First-principles data

Formula; System; Method; Remark; Lower bound on the uptake rate on W(110) relative to that on Si₃N₄ at 150 °C, as log10; Lower bound on the uptake rate on W(110) relative to that on Si₃N₄ at 250 °C, as log10; Lower bound on the uptake rate on W(110) relative to that on Si₃N₄ at 350 °C, as log10; Upper end of the range of log10(rate on W(110) / rate on Si₃N₄) for uptake at 150 °C; Upper end of the range of log10(rate on W(110) / rate on Si₃N₄) for uptake at 250 °C; Upper end of the range of log10(rate on W(110) / rate on Si₃N₄) for uptake at 350 °C
clean W(110) vs. a-Si₃N₄, σ(NH₂) = 4.3 nm⁻², σ(NH) = 4.3 nm⁻²; "initial uptake of HfCl4 after the inhibitor dichlorodimethylsilane (100 Pa; a full layer wherever it stays), 10 Pa precursor partial pressure"; transition-state theory on optB88-vdW//r2SCAN+rVV10 (no better than guessing on published processes); "r2SCAN+rVV10 missed its lab check on sticking probabilities; first steps on ideal surfaces, not a film's selectivity; one patch of a glass that a learned potential made; the limits are for a further step that takes 1 s or no time; the slab has a lower form; this approach missed its lab check on selectivity; uptake on W(110) is rough"; 6.3; 2.9; 0.6; 15.2; 13.6; 12.3